Simulation summary

BiSb3S4O4 (space group Amm2); MACE-MPA-0 (machine-learned potential) (remark: doubtful: the cell and its end members may not have kept one structure); alloy formation enthalpy from the I4/mmm parent compounds BiSO and SbSO -7.621 meV per atom